Simulation summary

compound; system; functional; remark; result
bare (100) face of TiN; "reaction Mo(NMe2)4 → C8H23MoN4* + H* (by C-H scission, on the surface's metal atoms; Mo(NMe2)4 = tetrakis(dimethylamido)molybdenum) at a full inhibitor layer of acetic acid (bound by AcOH → C2H3O2* + ½ H2; 5.6 per nm²), 1.78 nm² surface unit cell, gas-phase pressure of 10 Pa"; transition-state theory on optB88-vdW//r²SCAN+rVV10; "not checked against measurements; from a constrained structure, not a true saddle; its electronic state is in doubt; the final products' energy is unknown; with estimated vibrations"; "lg(r_net / s⁻¹) per site, competing pathways excluded, T = 150 °C -37.9; lg(r_net / s⁻¹) per site, competing pathways excluded, T = 250 °C -32.0; lg(r_net / s⁻¹) per site, competing pathways excluded, T = 350 °C -27.9"
amorphous Si3N4 with 4.3 NH2 and 4.3 NH per nm²; reaction Mo(cht)(CO)3 → Mo(cht)(CO)2* + CO (Mo(cht)(CO)3 = tricarbonyl(cycloheptatriene)molybdenum), 1.16 nm² cell, gas at 10 Pa; transition-state theory on HSE06-D3(BJ)//r²SCAN+rVV10; "r2SCAN+rVV10 missed its lab check on sticking probabilities; its edge-sharing tetrahedra may be unusually reactive; one patch of a glass that a learned potential made; the slab has a lower form"; "lg(r_net / s⁻¹) per site, competing pathways excluded, T = 150 °C -8.3; lg(r_net / s⁻¹) per site, competing pathways excluded, T = 250 °C -7.1; lg(r_net / s⁻¹) per site, competing pathways excluded, T = 350 °C -6.2; lg(r_net / s⁻¹) per site, competing pathways excluded, T = 450 °C -5.5"
amorphous Al2O3 with 7.2 OH per nm²; "reaction MoCl5 → MoCl4* + Cl* at a full inhibitor layer of butylsilane (bound by SiH3(nBu) + H* → SiC4H11* + H2; 2.7 per nm²), less one molecule per cell,, 1.11 nm² cell, gas at 10 Pa"; transition-state theory on r²SCAN+rVV10; "not checked against measurements; from a constrained structure, not a true saddle; in the adsorbed product the ligand only bridges to the surface; one patch of a glass that a learned potential made; the constraint may raise the top; the product can fall back, so it assumes a further step that takes 1 s; the slab has a lower form; with estimated vibrations"; "lg(r_net / s⁻¹) per site, competing pathways excluded, T = 250 °C -4.3; lg(r_net / s⁻¹) per site, competing pathways excluded, T = 400 °C -6.4; lg(r_net / s⁻¹) per site, competing pathways excluded, T = 550 °C -7.8"
amorphous HfO₂ with 6.7 OH/nm²; "reaction O-H* + HfCp(NMe2)3 → O-Hf(C5H5)(NMe2)2* + HNMe2 (HfCp(NMe2)3 = (cyclopentadienyl)tris(dimethylamido)hafnium) at a full inhibitor layer of acetic acid (bound by AcOH + OH* → C2H3O2* + H2O; 6.7 per nm²), less one molecule per cell,, 1.19 nm² surface unit cell, gas-phase pressure of 10 Pa"; transition-state theory on r²SCAN+rVV10; "not checked against measurements; a surface atom is drawn up, over an unknown barrier; from a constrained structure, not a true saddle; one patch of a glass that a learned potential made; other bonds change too; the separated products may be too high; the top may be a constrained point on the way into the layer; with estimated vibrations"; "lg(r_net / s⁻¹) per site, competing pathways excluded, T = 150 °C -28.2; lg(r_net / s⁻¹) per site, competing pathways excluded, T = 250 °C -24.2; lg(r_net / s⁻¹) per site, competing pathways excluded, T = 350 °C -21.5"
methylated amorphous SiO₂ with 2.8 Si-CH₃/nm² and 1.4 OH/nm² (model of SiOCH); reaction O-H* + HfCpCl3 → O-HfCl3* + CpH (HfCpCl3 = trichloro(cyclopentadienyl)hafnium), 1.45 nm² surface unit cell, gas-phase pressure of 10 Pa; transition-state theory on ωB97M-V//r²SCAN+rVV10; "r2SCAN+rVV10 missed its lab check on sticking probabilities; one patch of a glass that a learned potential made; the slab may have a lower form; with estimated vibrations"; "lg(r_net / s⁻¹) per site, competing pathways excluded, T = 150 °C -8.0; lg(r_net / s⁻¹) per site, competing pathways excluded, T = 250 °C -6.9; lg(r_net / s⁻¹) per site, competing pathways excluded, T = 350 °C -6.1; lg(r_net / s⁻¹) per site, competing pathways excluded, T = 450 °C -5.5"
clean tungsten (110) surface; "reaction Mo(CO)6 → Mo(CO)5* + CO* at a full inhibitor layer of butanal (bound by butanal → C4H7O* + ½ H2; 4.0 per nm²), 1.48 nm² surface unit cell, gas-phase pressure of 10 Pa"; transition-state theory on rev-vdW-DF2//r²SCAN+rVV10; "not checked against measurements; from a constrained structure, not a true saddle; the inhibitors move aside, over an unknown barrier; the product can fall back, so it assumes a further step that takes 1 s; with estimated vibrations"; "lg(r_net / s⁻¹) per site, competing pathways excluded, T = 150 °C -15.7; lg(r_net / s⁻¹) per site, competing pathways excluded, T = 250 °C -13.4; lg(r_net / s⁻¹) per site, competing pathways excluded, T = 350 °C -13.2"
clean copper (111) surface; "reaction C6H13S* → C6H13* + S* at a full inhibitor layer of hexanethiol (bound by HexSH → C6H13S* + ½ H2; 6.1 per nm²), supercell area of 1.48 nm²"; transition-state theory on r²SCAN+rVV10; "this method missed its lab check on layers' densities and losses; the product can fall back, so it assumes a further step that takes 1 s; the products may lie far above their lowest places"; "lg(r_net / s⁻¹) per site, competing pathways excluded, T = 150 °C -17.0; lg(r_net / s⁻¹) per site, competing pathways excluded, T = 250 °C -13.7; lg(r_net / s⁻¹) per site, competing pathways excluded, T = 350 °C -11.5; lg(r_net / s⁻¹) per site, competing pathways excluded, T = 450 °C -9.9"
clean ruthenium (0001) surface; "reaction HfCpCl3 → C5H4Cl3Hf* + H* (by C-H scission; HfCpCl3 = trichloro(cyclopentadienyl)hafnium) at a full inhibitor layer of acetic acid (bound by AcOH → C2H3O2* + ½ H2; 7.6 per nm²), less one molecule per cell,, 1.57 nm² surface unit cell, gas-phase pressure of 10 Pa"; transition-state theory on rev-vdW-DF2//r²SCAN+rVV10; "not checked against measurements; assumes that the H is carried off; with estimated vibrations"; "lg(r_net / s⁻¹) per site, competing pathways excluded, T = 150 °C -17.4; lg(r_net / s⁻¹) per site, competing pathways excluded, T = 250 °C -14.4; lg(r_net / s⁻¹) per site, competing pathways excluded, T = 350 °C -12.4"
clean molybdenum (110) surface; "reaction Mo(CO)6 → Mo(CO)5* + CO* at a full inhibitor layer of butanal (bound by butanal → C4H7O* + ½ H2; 5.9 per nm²), less one molecule per cell,, 1.54 nm² surface unit cell, gas-phase pressure of 10 Pa"; transition-state theory on r²SCAN+rVV10; "not checked against measurements; with estimated vibrations"; "lg(r_net / s⁻¹) per site, competing pathways excluded, T = 150 °C -18.1; lg(r_net / s⁻¹) per site, competing pathways excluded, T = 250 °C -15.3; lg(r_net / s⁻¹) per site, competing pathways excluded, T = 350 °C -13.4"
clean platinum (111) surface; "reaction Ru(tmm)(CO)3 → C7H5O3Ru* + H* (by C-H scission; Ru(tmm)(CO)3 = tricarbonyl(trimethylenemethane)ruthenium) at a full inhibitor layer of trimethoxy(propyl)silane (bound by Si(nPr)(OMe)3 → SiC6H15O3* + ½ H2; 1.8 per nm²), 1.67 nm² surface unit cell, gas-phase pressure of 10 Pa"; transition-state theory on optB88-vdW//r²SCAN+rVV10; "not checked against measurements; an unconfirmed saddle; assumes that the H is carried off; with estimated vibrations"; "lg(r_net / s⁻¹) per site, competing pathways excluded, T = 150 °C -12.9; lg(r_net / s⁻¹) per site, competing pathways excluded, T = 250 °C -10.8; lg(r_net / s⁻¹) per site, competing pathways excluded, T = 350 °C -9.3"
amorphous Ta₂O₅ with 4.7 OH/nm²; "reaction O-H* + Ru(EtCp)2 → O-Ru(EtCp)* + EtCpH (Ru(EtCp)2 = bis(ethylcyclopentadienyl)ruthenium) at a full inhibitor layer of butylphosphonic acid (bound by BuPO3H2 + OH* → PC4H10O3* + H2O; 4.7 per nm²), less one molecule per cell,, 1.27 nm² surface unit cell, gas-phase pressure of 10 Pa"; transition-state theory on r²SCAN+rVV10; "not checked against measurements; from a constrained structure, not a true saddle; one patch of a glass that a learned potential made; the reference layer relaxed to a lower form; the separated products may be too high; the slab has a lower form; with estimated vibrations"; "lg(r_net / s⁻¹) per site, competing pathways excluded, T = 150 °C -29.3; lg(r_net / s⁻¹) per site, competing pathways excluded, T = 250 °C -24.1; lg(r_net / s⁻¹) per site, competing pathways excluded, T = 350 °C -20.6"
hydroxylated monoclinic ZrO2(-111), with 4.5 bridging OH per nm²; reaction Ru(PhEt)(Et-chd) → Ru(PhEt)* + Et-chd (Ru(PhEt)(Et-chd) = (1-ethyl-1,4-cyclohexadiene)(ethylbenzene)ruthenium), 1.33 nm² cell, gas at 10 Pa; transition-state theory on HSE06-D3(BJ)//r²SCAN+rVV10; "r2SCAN+rVV10 missed its lab check on sticking probabilities; a lower path may exist; a structure isn't fully relaxed; with estimated vibrations"; "lg(r_net / s⁻¹) per site, competing pathways excluded, T = 150 °C -11.1; lg(r_net / s⁻¹) per site, competing pathways excluded, T = 250 °C -8.6; lg(r_net / s⁻¹) per site, competing pathways excluded, T = 350 °C -7.5; lg(r_net / s⁻¹) per site, competing pathways excluded, T = 450 °C -6.6"